Calculated properties

- Pt$_{3}$In$_{2}$ (space group P6$_{3}$/mmc), uniaxial [0001] strain of -2.25%, laterally clamped: PET-OMAD-S (machine-learned potential) strain energy 5.748 meV/atom, σ (uniaxial, tension positive) -4.658 GPa
- La$_{2}$Ru$_{3}$Fe$_{3}$Si$_{4}$ (space group P2/m), under uniaxial strain of -1.5% in the [010] direction: DFT-PBEsol (remark: doubtful) strain energy 1.907 meV/atom
- CdPbSSe (space group R3m), biaxially strained by +0.8% in the (0001) plane: CHGNet 0.3.0 (machine-learned potential) strain energy 0.378 meV/atom, half-trace of the in-plane stress tensor (compression negative) 0.296 GPa
- GaSe, two-dimensional structure, +0.8% in-plane biaxial strain: PET-MAD-S 1.6 (machine-learned potential) strain energy 1.173 meV/atom, mean in-plane 2D stress (positive = tensile) 0.750 N/m
- anatase TiO2 (space group I41/amd), -2% biaxial strain in the (001) plane: r2SCAN+D3(BJ) strain energy 8.636 meV/atom, half-trace of the in-plane stress tensor (compression negative) -5.990 GPa
- ordered Hf$_{0.5}$Ti$_{0.5}$O$_{2}$ (space group I$\bar{4}$m2), biaxially strained by +1.5% in the (001) plane: PET-MAD-S 1.6 (machine-learned potential) strain energy 4.937 meV/atom, half-trace of the in-plane stress tensor (compression negative) 4.157 GPa
- CsCaI2Br (space group Pmmm), -2% biaxial strain in the (001) plane: PET-OMat-S (machine-learned potential) strain energy 3.892 meV/atom, half-trace of the in-plane stress tensor (compression negative) -0.731 GPa
- Cd5S3Se2 (space group R3m), -1% biaxial strain in the (0001) plane: Stillinger-Weber (force field) strain energy 2.103 meV/atom, half-trace of the in-plane stress tensor (compression negative) -1.317 GPa
- Ru$_{5}$Rh (space group P$\bar{3}$m1), +2.4% biaxial strain parallel to (0001), zero out-of-plane strain: PET-OMat-S (machine-learned potential) strain energy 31.26 meV/atom, half-trace of the in-plane stress tensor (compression negative) 14.04 GPa
- W$_{2}$MoO$_{9}$ (space group Cmmm), +2.25% biaxial strain parallel to (001), zero out-of-plane strain: DFT-PBE (remark: doubtful) strain energy 19.61 meV/atom
- PbO, sheet, -2% biaxial strain in its plane: DFT-PBE strain energy 6.496 meV/atom, mean in-plane 2D stress (positive = tensile) -1.174 N/m
- Ti2Rh3Co3 (space group P-4m2), +1.5% biaxial strain in the (001) plane: CHGNet 0.3.0 (machine-learned potential) strain energy 1.674 meV/atom, half-trace of the in-plane stress tensor (compression negative) 1.392 GPa
- ordered NaBiS$_{1.5}$Se$_{0.5}$ (space group Imm2), under uniaxial strain of -2.4% in the [010] direction: DFT-PBE strain energy 5.834 meV/atom, σ (uniaxial, tension positive) -3.179 GPa
- Sr$_{2}$MgWO$_{6}$ (space group I4/m), under uniaxial strain of -0.8% in the [001] direction: DFT-PBE strain energy 0.470 meV/atom, σ (uniaxial, tension positive) -1.488 GPa
- ordered WS$_{1.5}$Se$_{0.5}$ (space group Pmm2), under uniaxial strain of +1% in the [001] direction: PET-OMAD-S+D3(BJ) (machine-learned potential) strain energy 1.112 meV/atom, σ (uniaxial, tension positive) 2.154 GPa
- GaAl$_{5}$PSb$_{4}$As (space group Pm), biaxially strained by +0.75% in the (100) plane: PET-OMat-S (machine-learned potential) strain energy 1.067 meV/atom, half-trace of the in-plane stress tensor (compression negative) 0.825 GPa
- CdZnO2 (space group P3m1), -1% uniaxial strain along [0001]: PET-OMat-S+D3(BJ) (machine-learned potential) strain energy 0.591 meV/atom, σ (uniaxial, tension positive) -1.312 GPa
- BaSrTi2O6 (space group Cm), +1.6% biaxial strain in the (010) plane: rigid-ion Morse (force field) (remark: doubtful) strain energy 6.719 meV/atom, half-trace of the in-plane stress tensor (compression negative) 5.266 GPa
- In$_{5}$GaBi$_{6}$ (space group P$\bar{4}$m2), biaxially strained by +1.5% in the (100) plane: PET-OMAD-S (machine-learned potential) strain energy 1.491 meV/atom, half-trace of the in-plane stress tensor (compression negative) 0.485 GPa
- Nb$_{2}$O$_{5}$ (space group P2/m), uniaxial [010] strain of -3%, laterally clamped: DFT-r2SCAN strain energy 21.20 meV/atom, σ (uniaxial, tension positive) -15.43 GPa
- ordered Pb$_{2}$ZnSe$_{0.5}$Te$_{2.5}$ (space group Pm), under uniaxial strain of -0.5% in the [100] direction: DFT-PBE strain energy 0.072 meV/atom, σ (uniaxial, tension positive) -0.090 GPa
- Ge5SiN8 (space group Pm), +1% uniaxial strain along [001]: MACE-MPA-0 (machine-learned potential) strain energy 0.608 meV/atom, σ (uniaxial, tension positive) 1.619 GPa
- Ni$_{2}$Al$_{5}$ (space group I4/mmm), under uniaxial strain of +2.4% in the [110] direction: MACE-MPA-0 (machine-learned potential) strain energy 3.845 meV/atom, σ (uniaxial, tension positive) 3.683 GPa
- PbSnTe$_{2}$ (space group P4/mmm), uniaxial [100] strain of +1.5%, laterally clamped: vdW-DF strain energy 1.695 meV/atom, σ (uniaxial, tension positive) 0.914 GPa